Computed values

vacant O site near the amorphous Al2O3/monolayer WSe2 interface, layer: amorphous Al2O3, distance from interface 2: 5.5 Å, bonded atoms: 3 Al / TASK (remark: one site in one model; includes a wider rearrangement of the stack; an unsure charge correction; a lower structure may be missing; the same calculation in HSE06 missed its lab check) / effective correlation energy U (charge +1): -0.26 eV
molybdenum vacancy near the interface of amorphous SiO2 on monolayer MoS2, 3.1 Å from interface 1 on the monolayer MoS2 side, 6-fold S-coordinated site / HISS (remark: one site in one model; includes a wider rearrangement of the stack; the carrier is trapped on other atoms nearby; a broken-symmetry spin state; the same calculation in HSE06 missed its lab check) / effective correlation energy U (charge 0): 0.95 eV / effective correlation energy U (charge -1): 0.47 eV
interstitially incorporated H close to where the SiO2 film meets the 4H-SiC(1-100) substrate, 5.6 Å from interface 2 in a-SiO2, bonded to 1 O for q = +1 and to 1 O for q = -1 / r2SCAN (remark: one site in one model; includes a wider rearrangement of the stack; its rebonding leaves an atom further out short of a bond; involves a charge that breaks a bond of the interface's own; the H stays a proton, with its electrons on the stack's own atoms; not converged with the cell's size; its depth differs with its charge; the same calculation in HSE06 missed its lab check) / effective correlation energy U (charge 0): -3.00 eV
an N vacancy near the interface of Si3N4 on the polar faces of Al0.25Ga0.75N, 5.0 Å into the amorphous Si3N4 from interface 1, the metal face, (0001), of Al0.25Ga0.75N against Si3N4, at a site bonded to 3 Si / TASK (remark: one site in one model; includes a wider rearrangement of the stack; the carrier is trapped on other atoms nearby; its rebonding leaves an atom further out short of a bond; the same calculation in HSE06 missed its lab check) / effective correlation energy U (charge +2): -0.68 eV
O_i at the SiO2/Al0.25Ga0.75N interface for both polarities of Al0.25Ga0.75N, 0.3 Å into the amorphous SiO2 from interface 2, the N face, (000-1), of Al0.25Ga0.75N against SiO2, bonded to 1 Ga + 1 O + 1 Si at charge +2, bonded to 1 Ga + 1 Si at charge -2 / TASK (remark: one site in one model; the defect moves or rebonds away from this site; its depth differs with its charge; the same calculation in HSE06 missed its lab check) / effective correlation energy U (charge 0): 2.73 eV
vacant O site near the boundary between non-crystalline ZrO2 and non-crystalline Al2O3, layer: amorphous Al2O3, distance from interface 1: 1.9 Å, bonded atoms: 3 Al / r2SCAN (remark: one site in one model; includes a wider rearrangement of the stack; not converged with the cell's size; a lower structure may be missing; the same calculation in HSE06 missed its lab check) / effective correlation energy U (charge +1): -2.56 eV
oxygen interstitial (O_i) in a-In-Ga-Zn-O with In:Ga:Zn = 2:3:1, where the defect of charge 0 is a peroxide species, first O coordinated to Ga at 2.09 Å and In at 2.26 and 2.42 Å, second to In at 2.18 and 2.28 Å / HSE06 (relaxed in HSE06) (remark: a learned potential made the glass; not checked against measurements, and a related check on crystals missed; one site in one model; includes a lasting rearrangement of the glass; a lower form of another sort isn't counted) / effective correlation energy U: -0.98 eV
near-interface W_Ga in an a-Al2O3/a-InGaZnO4 stack, layer: amorphous InGaZnO4, distance from interface 2: 0.6 Å, bonded atoms: 5 O / r2SCAN (remark: one site in one model; not converged with the cell's size; an unsure charge correction) / effective correlation energy U (charge +2): 0.15 eV
interstitial O atom close to the interface of HfO2/SiO2 with Si0.75Ge0.25(001) pseudomorphically strained to Si, a-SiO2, 0.9 Å from interface 1 = upper Si0.75Ge0.25(001) surface in contact with SiO2, 2-fold Si-bonded in the 0 state, 2-fold in the -2 state / HSE06 (remark: one site in one model; its rebonding leaves an atom further out short of a bond; the defect moves or rebonds away from this site; not converged with the cell's size; its depth differs with its charge; this method missed its lab check) / effective correlation energy U (charge -1): -2.09 eV
N_O defect in a-Ga-Zn-O (Ga/Zn = 1/1), at an O position whose bonds measured 1.86 and 1.87 Å to Ga and 1.93 Å to Zn before the defect was introduced / DD-PBE0 (remark: a learned potential made the glass; not checked against measurements, and a related check on crystals missed; a single hole may be bound too weakly; one site in one model) / effective correlation energy U: 0.90 eV
N vacancy near the interface of SiO2 on Si3N4 (model 2), layer: amorphous Si3N4, distance from interface 2: 6.3 Å, bonded atoms: 3 Si / HISS (remark: one site in one model; the same calculation in HSE06 missed its lab check) / effective correlation energy U (charge +1): 0.49 eV / effective correlation energy U (charge 0): 1.28 eV
near-interface P_In in the pseudomorphic In0.5Ga0.5As/InP(001) heterostructure, in InP, 6.8 Å from interface 1, bonded to 4 P atoms / r2SCAN (remark: one site in one model; the same calculation in HSE06 missed its lab check) / effective correlation energy U (charge +1): 0.17 eV / effective correlation energy U (charge 0): 0.57 eV / effective correlation energy U (charge -1): 0.33 eV